## ilmenite-type manganese metastannate, neutral oxygen self-interstitial (O<sub>i</sub>), periodic cell with 40 atoms
PBE results
computed ε(lowest unoccupied) − ε(highest occupied): 0.000 eV